DFT results

calcium indium phosphide Ca3In2P4 (C2/c)
functional: DFT-r2SCAN
elastic constant C11: 99.4 GPa
elastic constant C12: 31.6 GPa
elastic constant C13: 27.5 GPa
elastic constant C22: 119 GPa
elastic constant C23: 46.7 GPa
elastic constant C33: 45.9 GPa

La2MgCoSb (P4/mmm)
functional: r2SCAN+rVV10
elastic constant C11: 106 GPa
elastic constant C12: 39.9 GPa
elastic constant C13: 29.4 GPa
elastic constant C33: 133 GPa
elastic constant C44: 37.1 GPa
elastic constant C66: 31.2 GPa

intermetallic Sc4FeIr3 (I4/mmm)
functional: DFT-r2SCAN
elastic constant C11: 251 GPa
elastic constant C12: 102 GPa
elastic constant C13: 111 GPa
elastic constant C33: 238 GPa
elastic constant C44: 72.5 GPa
elastic constant C66: 83.5 GPa

intermetallic SrAu2In2 (I4/mmm)
functional: DFT-r2SCAN
elastic constant C11: 84.0 GPa
elastic constant C12: 50.6 GPa
elastic constant C13: 61.8 GPa
elastic constant C33: 98.7 GPa
elastic constant C44: 24.1 GPa
elastic constant C66: 21.6 GPa

strontium copper silicide Sr3Cu2Si2 (C2/m)
functional: DFT-r2SCAN
elastic constant C11: 69.9 GPa
elastic constant C12: 31.1 GPa
elastic constant C13: 31.9 GPa
elastic constant C22: 63.7 GPa
elastic constant C23: 27.2 GPa
elastic constant C33: 77.4 GPa

BeAs2 (C2/c)
functional: DFT-r2SCAN
elastic constant C44: 70.2 GPa
elastic constant C55: 70.1 GPa
elastic constant C66: 71.1 GPa
elastic constant C15: 0.1 GPa
elastic constant C25: -0.1 GPa
elastic constant C35: -0.1 GPa

Ca4SiP (P4/mmm)
functional: DFT-r2SCAN
elastic constant C11: 79.4 GPa
elastic constant C12: 36.9 GPa
elastic constant C13: 15.5 GPa
elastic constant C33: 99.3 GPa
elastic constant C44: 20.4 GPa
elastic constant C66: 43.6 GPa

intermetallic Ba13In2 (P-1)
functional: DFT-r2SCAN
elastic constant C45: 0.2 GPa
elastic constant C46: 1.0 GPa
elastic constant C56: -1.0 GPa